First-principles data

Ni6In2SnSb (Pmm2) by PBEsol+DMFT -> largest lasting moment of a d shell in the paramagnet 0.089 μB, largest instantaneous moment of a d shell 0.989 μB
WMn<sub>2</sub>Ga (P4/mmm), (110) face, 6.3-Å-thick slab by PBEsol+DMFT -> largest lasting moment of a d shell in the paramagnet 1.594 μB, largest instantaneous moment of a d shell 2.503 μB, mass enhancement of the quasiparticles 2.689
Fe<sub>2</sub>Ir<sub>5</sub>Ni<sub>2</sub> (C2/m) by PBEsol+DMFT (remark: not the ground state) -> largest lasting moment of a d shell in the paramagnet 1.931 μB, largest instantaneous moment of a d shell 2.463 μB, mass enhancement of the quasiparticles 2.698
AgCuFe<sub>2</sub>O<sub>4</sub> (P-6m2), Cd substituting for Ag, 1/4 substitution by PBEsol+DMFT -> largest lasting moment of a d shell in the paramagnet 4.738 μB, largest instantaneous moment of a d shell 4.763 μB
FeIr<sub>3</sub> (Pm-3m) by PBEsol+DMFT -> largest lasting moment of a d shell in the paramagnet 1.159 μB, largest instantaneous moment of a d shell 2.174 μB
rutile-type ruthenium dioxide by PBEsol+DMFT -> largest lasting moment of a d shell in the paramagnet 0.678 μB, largest instantaneous moment of a d shell 1.672 μB
TaNi<sub>7</sub>As<sub>2</sub> (I4/mmm) by PBEsol+DMFT -> largest lasting moment of a d shell in the paramagnet 0.107 μB, largest instantaneous moment of a d shell 1.036 μB
KMnCl3 (P4/mbm) by PBEsol+DMFT (remark: not the ground state) -> largest lasting moment of a d shell in the paramagnet 4.865 μB, largest instantaneous moment of a d shell 4.878 μB
scheelite-type zirconium silicate, Fe substituting for Zr, 1/8 substitution by PBEsol+DMFT -> largest lasting moment of a d shell in the paramagnet 4.272 μB, largest instantaneous moment of a d shell 4.361 μB
Ni5O8 (C2/m) by PBEsol+DMFT (remark: not the ground state) -> largest lasting moment of a d shell in the paramagnet 1.810 μB, largest instantaneous moment of a d shell 1.887 μB
Pt2Ni3Sn4 (P3m1), neutral Ni vacancy (next to 2 Pt and 6 Sn), 36-atom cell by PBEsol+DMFT -> largest lasting moment of a d shell in the paramagnet 0.072 μB, largest instantaneous moment of a d shell 0.989 μB
PtCoO<sub>2</sub> delafossite, Li substituting for Co, 1/7 substitution by PBEsol+DMFT -> largest lasting moment of a d shell in the paramagnet 0.043 μB, largest instantaneous moment of a d shell 1.066 μB
Hf<sub>2</sub>ZrVN<sub>4</sub> (R3m) by PBEsol+DMFT -> largest lasting moment of a d shell in the paramagnet 1.789 μB, largest instantaneous moment of a d shell 2.346 μB
B<sub>3</sub>Si (Imma), Cr substituting for B (site 2 of 4), 1/24 substitution by PBEsol+DMFT -> largest lasting moment of a d shell in the paramagnet 2.968 μB, largest instantaneous moment of a d shell 3.252 μB
Sc<sub>3</sub>Ru<sub>2</sub>In<sub>3</sub> (P31m) by PBEsol+DMFT -> largest lasting moment of a d shell in the paramagnet 0.119 μB, largest instantaneous moment of a d shell 1.466 μB
fcc iron (Fm-3m) by PBEsol+DMFT -> largest lasting moment of a d shell in the paramagnet 1.650 μB, largest instantaneous moment of a d shell 2.353 μB
CoCu<sub>3</sub>Al (I4mm) by PBEsol+DMFT -> largest lasting moment of a d shell in the paramagnet 1.241 μB, largest instantaneous moment of a d shell 1.709 μB, mass enhancement of the quasiparticles 3.909
Co<sub>2</sub>AlGe (Fm-3m), neutral antisite Al on the Ge sublattice, supercell size: 32 atoms by PBEsol+DMFT -> largest lasting moment of a d shell in the paramagnet 0.324 μB, largest instantaneous moment of a d shell 1.344 μB
Mn<sub>2</sub>Au<sub>9</sub>Ag (P4/mmm) by PBEsol+DMFT (remark: not the ground state) -> largest lasting moment of a d shell in the paramagnet 3.900 μB, largest instantaneous moment of a d shell 3.972 μB
VGaO3 (P63/mmc) by PBEsol+DMFT -> largest lasting moment of a d shell in the paramagnet 1.968 μB, largest instantaneous moment of a d shell 2.140 μB
full-Heusler FeCo<sub>2</sub>Ge, Al substituting for Fe, 1/8 substitution by PBEsol+DMFT -> largest lasting moment of a d shell in the paramagnet 2.563 μB, largest instantaneous moment of a d shell 2.752 μB
Cr<sub>2</sub>Co<sub>3</sub>Ir<sub>3</sub> (Fmmm) by PBEsol+DMFT -> largest lasting moment of a d shell in the paramagnet 1.158 μB, largest instantaneous moment of a d shell 2.377 μB, mass enhancement of the quasiparticles 1.919
CuMn<sub>4</sub>GaSe<sub>8</sub> (I-4m2) by PBEsol+DMFT -> largest lasting moment of a d shell in the paramagnet 3.691 μB, largest instantaneous moment of a d shell 3.853 μB
Ba<sub>4</sub>Fe<sub>3</sub>PbO<sub>12</sub> (Im-3m), La substituting for Ba, 1/8 substitution by PBEsol+DMFT -> largest lasting moment of a d shell in the paramagnet 3.932 μB, largest instantaneous moment of a d shell 4.069 μB
GdCo4B (P6/mmm), neutral Gd vacancy (20-fold site), 36-atom cell by PBEsol+DMFT -> largest lasting moment of a d shell in the paramagnet 0.993 μB, largest instantaneous moment of a d shell 1.672 μB
Fe<sub>5</sub>Co<sub>2</sub>Ni (I4/mmm), neutral antisite Fe on the Ni sublattice, supercell size: 32 atoms by PBEsol+DMFT -> largest lasting moment of a d shell in the paramagnet 2.213 μB, largest instantaneous moment of a d shell 2.557 μB
ZrFeCo4 (F-43m) by PBEsol+DMFT -> largest lasting moment of a d shell in the paramagnet 2.634 μB, largest instantaneous moment of a d shell 2.817 μB
Zr<sub>3</sub>Cr<sub>2</sub>N<sub>5</sub> (C2/m), neutral Zr vacancy (site 2 of 2), supercell size: 30 atoms by PBEsol+DMFT -> largest lasting moment of a d shell in the paramagnet 2.560 μB, largest instantaneous moment of a d shell 2.870 μB
delafossite PdCoO<sub>2</sub> (R-3m), Cu substituting for Pd, 1/7 substitution by PBEsol+DMFT -> largest lasting moment of a d shell in the paramagnet 0.093 μB, largest instantaneous moment of a d shell 1.038 μB
Rh<sub>8</sub>CoNi (P2/m) by PBEsol+DMFT -> largest lasting moment of a d shell in the paramagnet 1.203 μB, largest instantaneous moment of a d shell 1.799 μB, mass enhancement of the quasiparticles 1.776
LaScNi<sub>2</sub>Sn<sub>2</sub> (P-3m1), As substituting for Sn, 25% As doping by PBEsol+DMFT -> largest lasting moment of a d shell in the paramagnet 0.071 μB, largest instantaneous moment of a d shell 0.988 μB
SrCo<sub>2</sub>GeP (I4mm) by PBEsol+DMFT -> largest lasting moment of a d shell in the paramagnet 0.121 μB, largest instantaneous moment of a d shell 1.390 μB, mass enhancement of the quasiparticles 1.239